ZrO$_{2}$ (polar orthorhombic, No. 29) doped with Ta on 12.5% of cation sites and N on 6.25% of anion sites, stress-free, one quasi-random Zr28Ta4O60N4 cell by LDA -> mean strain-clamped static permittivity, electronic plus ionic 25.7, ε$_{a}$ at fixed strain (static, long axis) 22.3, clamped static relative permittivity along b 27.4, static dielectric constant along the polar c axis at fixed strain 27.4
monoclinic Hf$_{0.5}$Zr$_{0.5}$O$_{2}$, space group P21/c, with Ga on 12.5% and Nb on 12.5% of cation sites, stress-free, one quasi-random Hf12Zr12Ga4Nb4O64 cell by HSE06 -> mean strain-clamped static permittivity, electronic plus ionic 20.1, smallest principal value of ε$_{r}$^S (static) 16.8, middle principal static relative permittivity at fixed strain 20.8, highest principal static relative permittivity at constant strain 22.8
Gd-substituted polar orthorhombic Hf$_{0.25}$Zr$_{0.75}$O$_{2}$ with Gd on 12.5% of cation sites and 3.12% of the O sites vacant to compensate it, stress-free, one quasi-random Zr21Hf7Gd4O62 cell by HSE06 (remark: the polar phase is strongly distorted; a more distorted form of the stress-free polar phase is lower; linear only in small fields) -> mean strain-clamped static permittivity, electronic plus ionic 29.2, ε$_{a}$ at fixed strain (static, long axis) 21.6, clamped static relative permittivity along b 31.6, static dielectric constant along the polar c axis at fixed strain 34.5
P21/c Hf$_{0.5}$Zr$_{0.5}$O$_{2}$ with 6.25% of the cations replaced by Be, charge-balanced by O vacancies at 3.12% site concentration, stress-free, one quasi-random Hf15Zr15Be2O62 cell by HSE06 -> mean strain-clamped static permittivity, electronic plus ionic 16.8, smallest principal value of ε$_{r}$^S (static) 14.7, middle principal static relative permittivity at fixed strain 17.2, highest principal static relative permittivity at constant strain 18.5
vacancy-compensated N-doped ZrO$_{2}$ (monoclinic, P21/c) with 6.25% N on anion sites and 3.12% vacancies on O sites, stress-free, Zr32O58N4 cell by r2SCAN -> mean strain-clamped static permittivity, electronic plus ionic 20.1, smallest principal value of ε$_{r}$^S (static) 17.6, middle principal static relative permittivity at fixed strain 20.9, highest principal static relative permittivity at constant strain 21.8
Be-substituted polar orthorhombic Hf$_{0.5}$Zr$_{0.5}$O$_{2}$ with Be on 3.12% of cation sites and 1.56% of the O sites vacant to compensate it, stress-free, one quasi-random Zr16Hf15BeO63 cell by r2SCAN+rVV10 -> mean strain-clamped static permittivity, electronic plus ionic 22.6, ε$_{a}$ at fixed strain (static, long axis) 19.5, clamped static relative permittivity along b 24.1, static dielectric constant along the polar c axis at fixed strain 24.1
Pca2_1 ZrO$_{2}$:Si with 3.12% Si on the cation sublattice and 3.12% uncompensated O vacancies on the O sublattice, stress-free, one quasi-random Zr31SiO62 cell by PBEsol (remark: not checked against measurements) -> mean strain-clamped static permittivity, electronic plus ionic 26.8, average high-frequency dielectric constant ε$_{∞}$ 6.20, ε$_{a}$ at fixed strain (static, long axis) 22.8, clamped static relative permittivity along b 28.6, static dielectric constant along the polar c axis at fixed strain 28.9
Hf$_{0.5}$Zr$_{0.5}$O$_{2}$ (polar orthorhombic, Pca2_1) co-doped with Gd on 6.25% and Sc on 6.25% of cation sites, with charge-compensating vacancies on 3.12% of the O sublattice, stress-free, one quasi-random Hf14Zr14Gd2Sc2O62 cell by PBEsol (remark: the polar phase is strongly distorted) -> mean strain-clamped static permittivity, electronic plus ionic 28.3, ε$_{a}$ at fixed strain (static, long axis) 22.4, clamped static relative permittivity along b 28.6, static dielectric constant along the polar c axis at fixed strain 33.7
perovskite compound LaAlO$_{3}$, (001) film at -3% biaxial strain, space group I4/mcm, pseudocubic axes a ≤ b, single domain at 0 K and fixed strain by LDA (remark: not checked against measurements) -> average static dielectric constant 22.2, out-of-plane static κ 28.0, static κ along the a axis 19.4, total (electronic + ionic) dielectric constant along b 19.4, static dielectric constant along c 28.0
polar o-HfO$_{2}$ co-doped on the cation sublattice with In (12.5%) and Nb (12.5%), stress-free, one quasi-random Hf24In4Nb4O64 cell by r2SCAN+rVV10 -> mean strain-clamped static permittivity, electronic plus ionic 22.9, ε$_{a}$ at fixed strain (static, long axis) 20.4, clamped static relative permittivity along b 24.7, static dielectric constant along the polar c axis at fixed strain 23.7
Ce-doped t-HfO$_{2}$ (P42/nmc, 12.5% Ce on cation sites), clamped to the polar phase's (001) plane at +2% biaxial strain, in its own lowest orientation, one quasi-random Hf28Ce4O64 cell by PBEsol (remark: the same calculation in r2SCAN+rVV10 missed its lab check; the tetragonal cell is distorted, and is tetragonal only on average) -> mean strain-clamped static permittivity, electronic plus ionic 19.5, out-of-plane static permittivity at fixed strain, fourfold axis in plane 21.0, smallest principal value of ε$_{r}$^S (static) 15.6, middle principal static relative permittivity at fixed strain 20.8, highest principal static relative permittivity at constant strain 22.1
monoclinic ZrO$_{2}$, space group P21/c, with La on 3.12% and Ta on 3.12% of cation sites, stress-free, one quasi-random Zr30LaTaO64 cell by PBEsol -> mean strain-clamped static permittivity, electronic plus ionic 21.3, smallest principal value of ε$_{r}$^S (static) 17.3, middle principal static relative permittivity at fixed strain 22.3, highest principal static relative permittivity at constant strain 24.4
P21/c Hf$_{0.5}$Zr$_{0.5}$O$_{2}$ with 18.8% of the cations replaced by Sm, charge-balanced by O vacancies at 4.69% site concentration, stress-free, one quasi-random Hf13Zr13Sm6O61 cell by r2SCAN -> mean strain-clamped static permittivity, electronic plus ionic 18.8, smallest principal value of ε$_{r}$^S (static) 16.5, middle principal static relative permittivity at fixed strain 19.5, highest principal static relative permittivity at constant strain 20.4
Ce-doped t-Hf$_{0.5}$Zr$_{0.5}$O$_{2}$ (P42/nmc, 9.38% Ce on cation sites), stress-free, one quasi-random Zr15Hf14Ce3O64 cell by r2SCAN (remark: the same calculation in r2SCAN+rVV10 missed its lab check; functionals disagree widely) -> mean strain-clamped static permittivity, electronic plus ionic 69.6, smallest principal value of ε$_{r}$^S (static) 20.3, middle principal static relative permittivity at fixed strain 84.6, highest principal static relative permittivity at constant strain 104.0
P21/c HfO$_{2}$ with 6.25% of the cations replaced by Gd, charge-balanced by O vacancies at 1.56% site concentration, clamped to the polar phase's (001) plane at +1% biaxial strain, in its own lowest orientation, one quasi-random Hf30Gd2O63 cell by r2SCAN (remark: not checked against measurements) -> mean strain-clamped static permittivity, electronic plus ionic 18.1, clamped static out-of-plane κ for the long axis along the film normal and the 2-fold axis in the film plane 15.5, average high-frequency dielectric constant ε$_{∞}$ 4.51, smallest principal value of ε$_{r}$^S (static) 15.1, middle principal static relative permittivity at fixed strain 19.4, highest principal static relative permittivity at constant strain 19.9
tetragonal (P42/nmc) ZrO$_{2}$:Gd with Gd at a cation-site fraction of 6.25% and compensating V_O at an O-site fraction of 1.56%, stress-free, one quasi-random Zr30Gd2O63 cell by LDA (remark: the same calculation in r2SCAN+rVV10 missed its lab check) -> mean strain-clamped static permittivity, electronic plus ionic 35.9, smallest principal value of ε$_{r}$^S (static) 24.1, middle principal static relative permittivity at fixed strain 39.5, highest principal static relative permittivity at constant strain 44.3
rocksalt-structured SrO/BaO superlattice with (001) interfaces, 3 and 1 cation planes in turn, stress-free, space group P4/mmm, pseudocubic axes a ≤ b, single domain at 0 K and fixed strain by LDA (remark: not checked against measurements; a very soft mode makes the permittivity uncertain normal to the layers; functionals disagree over twofold along one direction) -> average static dielectric constant 181, out-of-plane static dielectric constant 487, static κ along the a axis 27.6, total (electronic + ionic) dielectric constant along b 27.6, static dielectric constant along c 487
perovskite compound SrHfO$_{3}$, (111) film at 0% biaxial strain, space group Pnma, pseudocubic axes a ≤ b ≤ c, single domain at 0 K and fixed strain by PBEsol (remark: not checked against measurements) -> average static dielectric constant 30.3, out-of-plane static κ 31.5, static κ along the a axis 31.3, total (electronic + ionic) dielectric constant along b 29.8, static dielectric constant along c 29.8
tetragonal (P42/nmc) ZrO2 with Al on 12.5% of the cation sites and W on 6.25% of the cation sites, stress-free, one quasi-random Zr26Al4W2O64 cell by HSE06 (remark: the same calculation in r2SCAN+rVV10 missed its lab check; the tetragonal cell is distorted, and is tetragonal only on average) -> mean strain-clamped static permittivity, electronic plus ionic 34.1, smallest principal value of ε$_{r}$^S (static) 18.8, middle principal static relative permittivity at fixed strain 29.6, highest principal static relative permittivity at constant strain 53.9
tetragonal (P42/nmc) ZrO$_{2}$:Pb with Pb at a cation-site fraction of 6.25% and compensating V_O at an O-site fraction of 3.12%, stress-free, one quasi-random Zr30Pb2O62 cell by LDA (remark: the same calculation in r2SCAN+rVV10 missed its lab check) -> mean strain-clamped static permittivity, electronic plus ionic 40.5, smallest principal value of ε$_{r}$^S (static) 32.4, middle principal static relative permittivity at fixed strain 36.6, highest principal static relative permittivity at constant strain 52.6
HfO$_{2}$ (polar orthorhombic, No. 29) doped with Al on 12.5% of cation sites and F on 6.25% of anion sites, stress-free, one quasi-random Hf28Al4O60F4 cell by LDA (remark: a more distorted form of the stress-free polar phase is lower) -> mean strain-clamped static permittivity, electronic plus ionic 21.0, ε$_{a}$ at fixed strain (static, long axis) 18.2, clamped static relative permittivity along b 21.4, static dielectric constant along the polar c axis at fixed strain 23.5
P21/c ZrO$_{2}$ with 6.25% of the cations replaced by Ga, charge-balanced by O vacancies at 1.56% site concentration, clamped to the polar phase's (111) plane at +3% biaxial strain, in its own lowest orientation, one quasi-random Zr30Ga2O63 cell by r2SCAN+rVV10 (remark: not checked against measurements) -> mean strain-clamped static permittivity, electronic plus ionic 22.5, static ε^S$_{33}$ in the film frame, long axis at ~55° and twofold axis at ~55° to the film normal, normal within the obtuse monoclinic angle 22.0, average high-frequency dielectric constant ε$_{∞}$ 4.94, smallest principal value of ε$_{r}$^S (static) 19.5, middle principal static relative permittivity at fixed strain 22.0, highest principal static relative permittivity at constant strain 26.0
monoclinic (P21/c) HfO2 with Ti on 6.25% of the cation sites, clamped to the polar phase's (111) plane at 0% biaxial strain, in its own lowest orientation, one quasi-random Hf30Ti2O64 cell by r2SCAN+rVV10 (remark: not checked against measurements; the monoclinic phase is strongly distorted) -> mean strain-clamped static permittivity, electronic plus ionic 25.5, strain-clamped static permittivity along the film normal, long axis at ~55° and twofold axis at ~55° to the normal, normal within its acute angle 20.9, average high-frequency dielectric constant ε$_{∞}$ 4.66, smallest principal value of ε$_{r}$^S (static) 15.9, middle principal static relative permittivity at fixed strain 23.7, highest principal static relative permittivity at constant strain 36.9
HfO$_{2}$, polar orthorhombic phase (Pca21), (001) film at -2% biaxial strain by r2SCAN (remark: not checked against measurements) -> mean strain-clamped static permittivity, electronic plus ionic 20.0, static dielectric constant normal to the film at fixed strain 20.9, average high-frequency dielectric constant ε$_{∞}$ 4.72, ε$_{a}$ at fixed strain (static, long axis) 17.9, clamped static relative permittivity along b 21.2, static dielectric constant along the polar c axis at fixed strain 20.9